According to DD-RSH-CAM, Ba$_3$Bi$_2$ [P$\bar{3}$m1] has a calculated minimum direct energy gap of 0.824 eV.

At the HSE06+D3(BJ) level, Te$_2$Se [P6$_3$mc] (pressurized to 1.5 GPa) shows a calculated minimum direct energy gap of 0.656 eV.